According to DFT-PBEsol, layered perovskite RbLaTa2O7 (+3% biaxial strain in (110), no Poisson relaxation) has an energy relative to the unstrained cell of 13.55 meV/atom and a mean in-plane stress, positive in tension of 4.709 GPa. According to PET-OMat-S (machine-learned potential), HfTiSi4 [Amm2] (+0.75% uniaxial strain along [100]) has an energy relative to the unstrained cell of 0.563 meV/atom and a uniaxial stress, positive in tension of 1.556 GPa. According to DFT-PBEsol, BaSrHf2O6 [P4/mmm] (under biaxial strain of +3% in the (001) plane) has an energy relative to the unstrained cell of 28.31 meV/atom and a mean in-plane stress, positive in tension of 10.37 GPa. According to DFT-PBEsol, t-HfO2 ([001] axis strained by +2%, remaining dimensions unchanged) has an energy relative to the unstrained cell of 3.916 meV/atom and a uniaxial stress, positive in tension of 6.044 GPa. According to DFT-PBE, ε-FeSi [P213] (under biaxial strain of -1% in the (111) plane) has an energy relative to the unstrained cell of 3.489 meV/atom and a mean in-plane stress, positive in tension of -4.986 GPa. According to MACE-MPA-0 (machine-learned potential), NbIrGe [Pnma] (under biaxial strain of +1.5% in the (001) plane) has an energy relative to the unstrained cell of 6.481 meV/atom and a mean in-plane stress, positive in tension of 4.266 GPa. According to DFT-PBE, Pb3Sn2S2Se3 [R-3m] (+3% biaxial strain in the (10-10) plane) has an energy relative to the unstrained cell of 12.29 meV/atom and a mean in-plane stress, positive in tension of 2.303 GPa. According to PET-MAD-S 1.6 (machine-learned potential), α-quartz SiO2 (uniaxial [11-20] strain of -1%) has an energy relative to the unstrained cell of 0.281 meV/atom and a uniaxial stress, positive in tension of -0.736 GPa. According to PET-OMat-S (machine-learned potential), NiAs-type MoN [P63/mmc] (under biaxial strain of +1.5% in the (0001) plane) has an energy relative to the unstrained cell of 8.034 meV/atom and a mean in-plane stress, positive in tension of 8.333 GPa. At the DFT-PBE level, ordered Hf0.25Ti0.75Si [Pmmm] (under biaxial strain of +1.5% in the (010) plane) shows an energy relative to the unstrained cell of 4.554 meV/atom and a mean in-plane stress, positive in tension of 2.822 GPa. At the CHGNet 0.3.0 (machine-learned potential) level, Zr3WGe3Si5 [P2] ([010]–[100] shear strain: +6.75%) shows an energy relative to the unstrained cell of -6.332 meV/atom and a shear stress of 0.674 GPa. At the DFT-PBE level, LuSi2NbO8 [I-4m2] (+1.5% biaxial strain in the (001) plane) shows an energy relative to the unstrained cell of 5.103 meV/atom and a mean in-plane stress, positive in tension of 4.711 GPa. According to GFN1-xTB (tight binding), SnGeSi [C2/m] (+1% biaxial strain in (001), no Poisson relaxation) has an energy relative to the unstrained cell of 2.347 meV/atom and a mean in-plane stress, positive in tension of 1.483 GPa. At the PET-OMat-S (machine-learned potential) level, ordered Ta0.5Nb0.5C [P-6m2] (under biaxial strain of -2.4% in the (0001) plane) shows an energy relative to the unstrained cell of 24.44 meV/atom and a mean in-plane stress, positive in tension of -14.36 GPa. According to DFT-PBEsol, rhombohedral GeTe (under biaxial strain of -0.5% in the (11-20) plane) has an energy relative to the unstrained cell of 0.473 meV/atom and a mean in-plane stress, positive in tension of -0.515 GPa. At the PET-OMat-S (machine-learned potential) level, FeMg3S8 [R-3] (-4.5% biaxial strain in the (11-20) plane, other dimensions held) shows an energy relative to the unstrained cell of 46.10 meV/atom and a mean in-plane stress, positive in tension of -10.42 GPa. According to DFT (LDA), ordered W0.125Mo0.875 [P2/m] (under biaxial strain of -1.2% in the (100) plane) (remark: doubtful) has an energy relative to the unstrained cell of 5.996 meV/atom. According to PBEsol+D3, In4NPAs2 [Pm] (uniaxial [010] strain of -1.2%) has an energy relative to the unstrained cell of 0.871 meV/atom and a uniaxial stress, positive in tension of -0.999 GPa. At the SevenNet-0 (machine-learned potential) level, TiNbGeSi3 [C2] (uniaxial [100] strain of +0.5%) shows an energy relative to the unstrained cell of 0.166 meV/atom and a uniaxial stress, positive in tension of 0.700 GPa. According to rigid-ion Morse (force field), TiSiO4 [Cmmm] (+1% biaxial strain in (001), no Poisson relaxation) has an energy relative to the unstrained cell of 3.292 meV/atom and a mean in-plane stress, positive in tension of 5.457 GPa. At the MEAM (force field) level, CSi3 [R3m] (under biaxial strain of -1.2% in the (0001) plane) shows an energy relative to the unstrained cell of 3.398 meV/atom and a mean in-plane stress, positive in tension of -3.020 GPa. According to rigid-ion Morse (force field), ordered Mg0.75Zn0.25O [C2/m] (-3.6% biaxial strain in (001), no Poisson relaxation) has an energy relative to the unstrained cell of 36.08 meV/atom and a mean in-plane stress, positive in tension of -18.90 GPa. According to Tersoff (force field), 6H-SiC [P63mc] (+2% biaxial strain in the (0001) plane) has an energy relative to the unstrained cell of 14.67 meV/atom and a mean in-plane stress, positive in tension of 11.21 GPa. At the PBE+D3(BJ) level, wurtzite InN (under biaxial strain of -3% in the (10-10) plane) shows an energy relative to the unstrained cell of 19.00 meV/atom and a mean in-plane stress, positive in tension of -6.368 GPa. According to SevenNet-l3i5+D3(BJ) (machine-learned potential), SrAl6ZrO12 [C2] (under biaxial strain of -1% in the (100) plane) has an energy relative to the unstrained cell of 1.542 meV/atom and a mean in-plane stress, positive in tension of -2.086 GPa. According to rigid-ion Morse (force field), monoclinic ZrO2 [P21/c] (-1.6% biaxial strain in the (100) plane) has an energy relative to the unstrained cell of 8.701 meV/atom and a mean in-plane stress, positive in tension of -7.466 GPa. According to DFT-PBEsol, KLaTi2O6 [P4/mmm] (under biaxial strain of -1.2% in the (001) plane) has an energy relative to the unstrained cell of 4.001 meV/atom and a mean in-plane stress, positive in tension of -4.323 GPa. At the optB88-vdW level, Sr2TiSnO6 [I4/m] (under biaxial strain of +1.2% in the (001) plane) shows an energy relative to the unstrained cell of 2.951 meV/atom and a mean in-plane stress, positive in tension of 3.167 GPa. According to CHGNet 0.3.0 (machine-learned potential), CsCl-type LaHg [Pm-3m] (+3% biaxial strain in (001), no Poisson relaxation) has an energy relative to the unstrained cell of 15.09 meV/atom and a mean in-plane stress, positive in tension of 2.616 GPa. According to PET-OMat-S (machine-learned potential), ordered Cd0.5Zn0.5O [P3m1] (uniaxial [0001] strain of -0.75%) has an energy relative to the unstrained cell of 0.295 meV/atom and a uniaxial stress, positive in tension of -0.828 GPa. According to DFT (LDA), WGeSi [Cm] (uniaxial [010] strain of +3%) has an energy relative to the unstrained cell of 15.70 meV/atom and a uniaxial stress, positive in tension of 11.96 GPa. According to PET-MAD-S 1.6 (machine-learned potential), Ti7C3N4 [R3m] (under biaxial strain of +0.75% in the (11-20) plane) has an energy relative to the unstrained cell of 1.863 meV/atom and a mean in-plane stress, positive in tension of 3.952 GPa.